First-principles data

Within BEEF-vdW, the Al_Cd defect (site 2 of 6) in CdO in P3m1, no. 156 (on 1 of 24 sublattice sites) (remark: doubtful: the moment doesn't fit the electron count, so bands are partly filled on this k-mesh) is found to have a calculated HOMO-LUMO gap of 0.000 eV.
Cl substituting for Te (site 3 of 6) in MgCd2Zn3Te6 in Pmm2 (1 in 12) was studied in HSE06, where its calculated HOMO-LUMO gap equals 0.000 eV.
Within PBEsol, the Pb_Sc defect in Sc2BaTe4 in Cmcm, no. 63 (on 1 of 8 sublattice sites) (remark: doubtful: it relaxed to a cell whose proportions differ from the given one's by over 8%) is found to have a calculated HOMO-LUMO gap of 0.000 eV.
Within PBEsol, the V_Ge^{0} defect (site 5 of 6) in Sn2Si2Ge3 in P1, no. 1 (cell size N_atoms = 42) is found to have a calculated HOMO-LUMO gap of 0.000 eV.
Within r2SCAN, the V_Sb^{0} defect (site 1 of 2) in Ga8As5Sb3 in Pmm2, no. 25 (cell size N_atoms = 32) is found to have a calculated HOMO-LUMO gap of 0.000 eV.
Pt substituting for Mg in wurtzite MgSe in P63mc (1 in 24) was studied in LDA, where its calculated HOMO-LUMO gap equals 0.164 eV.
Within PBEsol, Ba2FeNbO6 in Fm-3m (remark: not the ground state) is found to have a calculated HOMO-LUMO gap of 0.000 eV.
The Ir_Mo defect in MoBaO4 in C2/c, no. 15 (on 1 of 4 sublattice sites) was studied in HSE06, where its calculated HOMO-LUMO gap equals 1.918 eV, its net spin magnetic moment per cell equals 1 μ_B and its max. atomic spin moment ms equals 0.468 μ_B.
Within DD-r2SCANH, Co substituting for Be in wurtzite BeO in P63mc (1 in 36) is found to have a calculated HOMO-LUMO gap of 8.536 eV, a net spin magnetic moment per cell of 3 μ_B and a max. atomic spin moment ms of 2.694 μ_B.
A neutral Te vacancy in CoGeTe in Pbca (24-atom cell) was studied in WC, where its calculated HOMO-LUMO gap equals 0.000 eV.
Within LDA, the V_Te^{0} defect (site 2 of 3) in Pb8Se3Te5 in Pmm2, no. 25 (cell size N_atoms = 32) is found to have a calculated HOMO-LUMO gap of 0.000 eV.
Cu3SrO4 in Cmmm, no. 65 was studied in PBEsol, where its calculated HOMO-LUMO gap equals 0.000 eV.
The Na_Ga defect in zinc-blende GaSb (on 1 of 16 sublattice sites) was studied in LDA (remark: doubtful: the moment doesn't fit the electron count, so bands are partly filled on this k-mesh), where its calculated HOMO-LUMO gap equals 0.000 eV.
Within HSE06, Ti substituting for Ta in TaNb3P4 in P1 (1 in 4) is found to have a calculated HOMO-LUMO gap of 0.000 eV.
Within r2SCAN, the V_Te^{0} defect (4-fold site) in FeRuTe4 in P2/m, no. 10 (cell size N_atoms = 24) is found to have a calculated HOMO-LUMO gap of 0.140 eV.
Within TPSS, the V_Ge^{0} defect (site 4 of 5) in SnGe5 in P21, no. 4 (cell size N_atoms = 24) is found to have a calculated HOMO-LUMO gap of 0.000 eV.
N substituting for O (5-fold site) in SrTiO3 in Imma (4.17% N) was studied in mTASK, where its calculated HOMO-LUMO gap equals 1.361 eV.
Ga3In3AsSb5 in P3m1, no. 156 was studied in PBEsol, where its calculated HOMO-LUMO gap equals 0.000 eV.
The Zn_Sn^{0} defect in SnGa2ZnN4 in I-4, no. 82 (cell size N_atoms = 40) was studied in DD-PBE0 (remark: doubtful: the run may have ended in a false, metastable or unconverged electronic or spin state), where its calculated HOMO-LUMO gap equals 0.000 eV.
The Sb_Zn defect in Zn3BeSe4 in P-43m, no. 215 (on 1 of 12 sublattice sites) was studied in HSE06, where its calculated HOMO-LUMO gap equals 1.052 eV, its net spin magnetic moment per cell equals 1 μ_B and its max. atomic spin moment ms equals 0.337 μ_B.
The P_Al^{0} defect (site 2 of 3) in Al3Ga3PAs5 in P1, no. 1 (cell size N_atoms = 24) was studied in HSE06 (remark: doubtful: the step to a band edge, which was taken from another method's bands, may not hold here), where its calculated HOMO-LUMO gap equals 0.000 eV.
Within HSE06, the Ga_In^{0} defect (site 5 of 5) in GaIn5NAs5 in P1, no. 1 (cell size N_atoms = 24) is found to have a calculated HOMO-LUMO gap of 0.061 eV.
Au2Sr2PAs in P-6m2, no. 187 was studied in vdW-DF3-opt2, where its calculated HOMO-LUMO gap equals 0.000 eV.
The Nb_W defect in WCoPb2O6 in C2/m, no. 12 (on 1 of 4 sublattice sites) was studied in EV93 (remark: not the ground state), where its calculated HOMO-LUMO gap equals 0.000 eV.
Within HSEsol, the Ta_Se defect (site 1 of 2) in gamma-GaSe (7.14% Ta-doped) is found to have a calculated HOMO-LUMO gap of 0.000 eV, a net spin magnetic moment per cell of 1 μ_B and a max. atomic spin moment ms of 0.731 μ_B.
Within DSH, the Sb_Fe^{0} defect in double perovskite FeCa2SbO6 (cell size N_atoms = 40) (remark: not the ground state) is found to have a calculated HOMO-LUMO gap of 1.862 eV, a net spin magnetic moment per cell of 13 μ_B and a max. atomic spin moment ms of 4.398 μ_B.
Within PBEsol, W3Se2Te4 in P3m1, no. 156 is found to have a calculated HOMO-LUMO gap of 0.124 eV.
Within RS-DDH, the V_Cu^{0} defect in Cu2Li2TeO6 in C2/m, no. 12 (cell size N_atoms = 33) (remark: doubtful: the step to a band edge, which was taken from another method's bands, may not hold here) is found to have a calculated HOMO-LUMO gap of 0.000 eV.
Na substituting for Ge in stannite Cu2CdGeSe4 in I-42m (1 in 4) was studied in PBEsol, where its calculated HOMO-LUMO gap equals 0.000 eV.
The N_O defect (site 1 of 4) in CrLaO4 in P21/c, no. 14 (on 1 of 16 sublattice sites) was studied in HSE12, where its calculated HOMO-LUMO gap equals 3.019 eV, its net spin magnetic moment per cell equals 3 μ_B and its max. atomic spin moment ms equals 0.832 μ_B.
Within mTASK, the V_Sb^{0} defect (site 2 of 7) in Al6GaSb7 in R3m, no. 160 (cell size N_atoms = 42) is found to have a calculated HOMO-LUMO gap of 0.000 eV.
Within HSE06+D3(BJ), a neutral Hf interstitial in HfPt3S2Se6 in Cm (24-atom cell) is found to have a calculated HOMO-LUMO gap of 0.190 eV.